Computed values

Compound; Symmetry; System; measured; Method; Result
Sc4P2Se3; C2/m, monoclinic; -; -; SevenNet-0 (machine-learned potential); "arithmetic mean of the Voigt and Reuss shear moduli 26.23 GPa; E_Hill 65.81 GPa; polycrystalline Poisson's ratio ν (Hill average) 0.255; polycrystalline longitudinal sound velocity 4.546 km s⁻¹; v_t (polycrystal) 2.609 km s⁻¹; Debye temperature from elastic constants 303.7 K"
AGS (AgGaS2); P3m1, trigonal; -; AgGaS2 (I-42d): shear modulus 19 GPa, Young's modulus 52 GPa; DFT (PBEsol); "arithmetic mean of the Voigt and Reuss shear moduli 25.52 GPa; E_Hill 69.61 GPa; elastic stiffness constant C11 116.8 GPa; elastic stiffness constant C12 60.84 GPa; elastic stiffness constant C13 58.39 GPa"
Li6H2ClF3; Cm, monoclinic; -; -; r2SCAN meta-GGA; "arithmetic mean of the Voigt and Reuss shear moduli 21.66 GPa; E_Hill 55.19 GPa; polycrystalline Poisson's ratio ν (Hill average) 0.274; polycrystalline longitudinal sound velocity 6.026 km s⁻¹; v_t (polycrystal) 3.363 km s⁻¹"
BaGe7P12; R-3, rhombohedral; -; -; MACE-MPA-0 (machine-learned potential); "arithmetic mean of the Voigt and Reuss shear moduli 24.98 GPa; E_Hill 63.96 GPa; elastic stiffness constant C11 91.56 GPa; elastic stiffness constant C12 33.91 GPa; elastic stiffness constant C13 25.87 GPa; elastic stiffness constant C33 83.32 GPa"
Ti3SnO; Pm-3m, cubic; -; -; SevenNet-0 (machine-learned potential); "arithmetic mean of the Voigt and Reuss shear moduli 37.60 GPa; E_Hill 103.4 GPa; elastic stiffness constant C11 174.2 GPa; elastic stiffness constant C12 118.8 GPa; elastic stiffness constant C44 46.20 GPa; polycrystalline Poisson's ratio ν (Hill average) 0.374"
alpha-O; C2/m; started as C2/m; -; DFT-LDA; "arithmetic mean of the Voigt and Reuss shear moduli 2.69 GPa; E_Hill 7.32 GPa; largest atomic spin magnetic moment 1.000 μB; polycrystalline Poisson's ratio ν (Hill average) 0.357"
La5As4Bi; I4/mmm, tetragonal; -; -; SevenNet-0 (machine-learned potential); "arithmetic mean of the Voigt and Reuss shear moduli 25.35 GPa; E_Hill 66.54 GPa; elastic stiffness constant C11 87.51 GPa; elastic stiffness constant C12 58.59 GPa; elastic stiffness constant C13 28.00 GPa; elastic stiffness constant C33 128.7 GPa"
FeAlGe; I4mm, tetragonal; -; -; SevenNet-0 (machine-learned potential); "arithmetic mean of the Voigt and Reuss shear moduli 46.34 GPa; E_Hill 126.5 GPa; elastic stiffness constant C11 182.3 GPa; elastic stiffness constant C12 133.9 GPa; elastic stiffness constant C13 137.6 GPa; elastic stiffness constant C33 228.2 GPa"
Ga5Al3TeSe7; P3m1; -; -; PET-OMat-S+D3(BJ) (machine-learned potential); "arithmetic mean of the Voigt and Reuss shear moduli 15.76 GPa; E_Hill 40.15 GPa; elastic stiffness constant C11 86.66 GPa; elastic stiffness constant C12 25.08 GPa; elastic stiffness constant C13 11.10 GPa; elastic stiffness constant C33 32.93 GPa"
Ca3GeSe4; P4/mmm, tetragonal; -; -; MACE-MPA-0 (machine-learned potential); "arithmetic mean of the Voigt and Reuss shear moduli 32.00 GPa; E_Hill 79.27 GPa; elastic stiffness constant C11 94.29 GPa; elastic stiffness constant C12 41.53 GPa; elastic stiffness constant C13 18.72 GPa; elastic stiffness constant C33 108.5 GPa"
In2Tl2Al3Bi7; R3m, rhombohedral; -; -; SevenNet-0 (machine-learned potential); "arithmetic mean of the Voigt and Reuss shear moduli 8.03 GPa; E_Hill 22.17 GPa; elastic stiffness constant C11 43.03 GPa; elastic stiffness constant C12 26.16 GPa; elastic stiffness constant C13 24.14 GPa; elastic stiffness constant C33 43.53 GPa"
SrCrSi4O10; P4/ncc; -; -; SevenNet-0 (machine-learned potential); "arithmetic mean of the Voigt and Reuss shear moduli 31.80 GPa; E_Hill 84.23 GPa; elastic stiffness constant C11 163.2 GPa; elastic stiffness constant C12 72.31 GPa; elastic stiffness constant C13 50.55 GPa; elastic stiffness constant C33 89.79 GPa"
FeIrN4; P21212; -; -; PET-OMat-S (machine-learned potential); "arithmetic mean of the Voigt and Reuss shear moduli 183.6 GPa; E_Hill 454.8 GPa; polycrystalline Poisson's ratio ν (Hill average) 0.239; polycrystalline longitudinal sound velocity 7.359 km s⁻¹; v_t (polycrystal) 4.311 km s⁻¹; Debye temperature from elastic constants 696.7 K"
Ta3Nb4Rh6; R-3m, rhombohedral; -; -; PET-OMat-S (machine-learned potential); "arithmetic mean of the Voigt and Reuss shear moduli 88.43 GPa; E_Hill 233.9 GPa; elastic stiffness constant C11 357.8 GPa; elastic stiffness constant C12 143.1 GPa; elastic stiffness constant C13 154.4 GPa; elastic stiffness constant C33 359.1 GPa"
ZrHfSi; I4/mmm; on the lattice of ZrTiSi; -; PET-OMat-S (machine-learned potential); "arithmetic mean of the Voigt and Reuss shear moduli 69.40 GPa; E_Hill 183.9 GPa; elastic stiffness constant C11 235.1 GPa; elastic stiffness constant C12 179.3 GPa; elastic stiffness constant C13 106.0 GPa; elastic stiffness constant C33 323.5 GPa"
Cd5STe4; Imm2; -; -; DFT (PBEsol); "arithmetic mean of the Voigt and Reuss shear moduli 14.63 GPa; E_Hill 39.55 GPa; polycrystalline Poisson's ratio ν (Hill average) 0.351; polycrystalline longitudinal sound velocity 3.341 km s⁻¹; v_t (polycrystal) 1.600 km s⁻¹"
LaCr2SiGeC; P4mm; -; -; PET-OMat-S (machine-learned potential); "arithmetic mean of the Voigt and Reuss shear moduli 99.34 GPa; E_Hill 236.8 GPa; elastic stiffness constant C11 287.5 GPa; elastic stiffness constant C12 86.94 GPa; elastic stiffness constant C13 52.30 GPa; elastic stiffness constant C33 213.7 GPa"
K2FeSe2; Ibam; -; -; PET-OMat-S (machine-learned potential); "arithmetic mean of the Voigt and Reuss shear moduli 9.64 GPa; E_Hill 24.97 GPa; polycrystalline Poisson's ratio ν (Hill average) 0.296; polycrystalline longitudinal sound velocity 3.200 km s⁻¹; v_t (polycrystal) 1.724 km s⁻¹; Debye temperature from elastic constants 184.6 K"
CaIn2GeO6; R-3, rhombohedral; -; -; r2SCAN meta-GGA; "arithmetic mean of the Voigt and Reuss shear moduli 63.47 GPa; E_Hill 158.9 GPa; elastic stiffness constant C11 287.6 GPa; elastic stiffness constant C12 108.8 GPa; elastic stiffness constant C13 41.57 GPa"
FePdSe4; P21/c, monoclinic; -; -; PET-OMat-S (machine-learned potential); "arithmetic mean of the Voigt and Reuss shear moduli 49.64 GPa; E_Hill 126.9 GPa; polycrystalline Poisson's ratio ν (Hill average) 0.279; polycrystalline longitudinal sound velocity 4.717 km s⁻¹; v_t (polycrystal) 2.613 km s⁻¹; Debye temperature from elastic constants 329.4 K"
SrRhGaO6; P312, trigonal; -; -; PET-OMat-S (machine-learned potential); "arithmetic mean of the Voigt and Reuss shear moduli 32.33 GPa; E_Hill 85.67 GPa; elastic stiffness constant C11 167.2 GPa; elastic stiffness constant C12 92.39 GPa; elastic stiffness constant C13 46.21 GPa; elastic stiffness constant C33 89.93 GPa"
U2PdC2; I4/mmm, tetragonal; -; -; MACE-MPA-0 (machine-learned potential); "arithmetic mean of the Voigt and Reuss shear moduli 62.21 GPa; E_Hill 164.5 GPa; elastic stiffness constant C11 227.4 GPa; elastic stiffness constant C12 130.7 GPa; elastic stiffness constant C13 107.5 GPa; elastic stiffness constant C33 238.3 GPa"
BaMgLa2O5; Immm, orthorhombic; -; -; DFT (PBEsol); "arithmetic mean of the Voigt and Reuss shear moduli 55.55 GPa; E_Hill 143.9 GPa; polycrystalline Poisson's ratio ν (Hill average) 0.295; polycrystalline longitudinal sound velocity 5.509 km s⁻¹; v_t (polycrystal) 2.970 km s⁻¹"
Ba3ScTi2O9; P-3m1; -; -; MACE-MPA-0 (machine-learned potential); "arithmetic mean of the Voigt and Reuss shear moduli 75.26 GPa; E_Hill 191.0 GPa; elastic stiffness constant C11 245.5 GPa; elastic stiffness constant C12 90.44 GPa; elastic stiffness constant C13 83.51 GPa; elastic stiffness constant C33 233.7 GPa"